With HSE, we obtain for a defect pair of an indium vacancy and a nitrogen dopant on an oxygen site in bixbyite In2O3 in Ia-3 (charge +1, spin 1/2, on the In site with 6 O at a mean 2.19 Å, about C1 symmetry, nucleus: In with 6 O at 2.15 to 2.33 Å, 3.49 Å from the atom with the most spin) (remark: this charge is never the stable one) a CQ(¹¹⁵In) of 191 MHz, a ηQ of 0.51, a spin density integrated over the atom's Voronoi cell of 0.003 electrons, a s-orbital spin population in the atom's PAW sphere of 0.001 electrons, a Np↑ − Np↓ in the atom's PAW sphere of 0.001 electrons and an integrated d spin density inside the atomic PAW sphere of 0.001 electrons.